Q: What does PBE0 give for Ti on Hf's site in monoclinic HfO2 [P21/c]?
A: The (+1/0) CTL above the VBM is 0.69 eV, the (0/-1) CTL above the VBM is 4.12 eV and the (-1/-2) CTL above the VBM is 5.71 eV.

Q: What does HSE06 give for hydrogen on the carbon site (HC) in B₄C [Cm] (Wyck. 2a, frac. coords. 0.57 0 0.92)?
A: The (+1/0) CTL above the VBM is 0.42 eV, the (+1/0) CTL below the CBM is 3.37 eV, the (0/-1) CTL above the VBM is 1.00 eV and the (0/-1) CTL below the CBM is 2.79 eV.

Q: What does r2SCAN with HSE06 band edges give for fluorine on the oxygen site (FO) in SrTeO₄ [Pbcn] (position 8d, fractional coordinates 0.21, 0.33, 0.13, growth limit with the lowest E_form for this defect)?
A: The formation energy (charge +1, Fermi level at VBM) is -1.74 eV, the formation energy (charge 0, Fermi level at VBM) is 1.45 eV and the formation energy (charge -1, Fermi level at VBM) is 4.09 eV.

Task: estimate the r2SCAN+rVV10 with HSE06 band edges result for a vacancy on the bismuth sublattice (VBi) in LaBi₃Se₆ [P2₁/m] (Wyckoff site 2e at 0.34, 0.25, 0.44, growth conditions giving the lowest defect formation energy) (remark: further charges may be stable).
Answer: defect formation energy E^f for a mid-gap Fermi level 1.28 eV

Task: estimate the r2SCAN result for a configurationally random alloy of Zn₂VPO₇ [C2/m].
Answer: ΔH_mix -4.9 meV per atom, mixing enthalpy interaction parameter -0.107 eV per shared site, theoretical density 4.17 g cm⁻³ and relative excess volume V^E/V_Vegard 2.9 %

Q: What does r2SCAN give for the K_Pt–Pt_K double antisite in K₃PtH₅ [P4/mbm] (charge: 0) (remark: ends as another defect, in which an exchanged atom lies far from the site that it was given)?
A: The close anti-site pair energy is 2.66 eV.

Q: What does r2SCAN with HSE06 band edges give for chromium on the copper site (CrCu) in YCuS₂ [Pnma]?
A: The emission bandwidth at 300 K for electron capture by a center of charge +1 is 0.32 eV.

Q: What does r2SCAN with HSE06 band edges give for lithium on the calcium site (LiCa) in Ca₄NiO₆ [R3̄c] (6a position, fractional coordinates 0, 0, 0.25, equilibrated with the crystal's decomposition phases)?
A: The formation energy (charge +1, Fermi level at VBM) is 0.49 eV, the formation energy (charge 0, Fermi level at VBM) is 1.21 eV and the formation energy (charge -1, Fermi level at VBM) is 1.98 eV.

Task: estimate the r2SCAN with HSE06 band edges result for nitrogen on the oxygen site (NO) in Al₂O₃ [Pbcn] (8d site (0.15, 0.39, 0.4)).
Answer: emission bandwidth at 300 K for electron capture by a center of charge 0 0.89 eV

Task: estimate the r2SCAN with HSE06 band edges result for nitrogen on the selenium site (NSe) in Mg₂GeSe₄ [Pnma] (Wyckoff position 4c at (0.07, 0.25, 0.75)) (remark: further charges may be stable).
Answer: emission bandwidth at 300 K for electron capture by a center of charge 0 0.46 eV

Q: What does r2SCAN+rVV10 with HSE06 band edges give for a native selenium interstitial (Seᵢ) in TlDySe₂ [R3̄m] (in the growth environment that most promotes this defect) (remark: further charges may be stable)?
A: The formation energy (charge 0, Fermi level at VBM) is 1.75 eV, the formation energy (charge -1, Fermi level at VBM) is 2.35 eV and the formation energy (charge -2, Fermi level at VBM) is 3.14 eV.

Q: What does r2SCAN with HSE06 band edges give for a vacancy on the rubidium sublattice (VRb) in RbZn(HSeO₃)₂Cl [P2/c] (remark: further charges may be stable)?
A: The ZPL energy for electron capture by the 0 charge state is 4.62 eV, the relaxation energy for electron capture in charge state 0 is 1.64 eV, the mean phonon energy ħω for electron capture at q = 0 is 70 meV, the classical barrier height E_b for radiationless electron capture at defect charge 0 is 1.36 eV, the peak photon energy emitted if electron capture by the 0 charge state is radiative is 2.98 eV and the emission bandwidth at 300 K for electron capture by a center of charge 0 is 0.85 eV.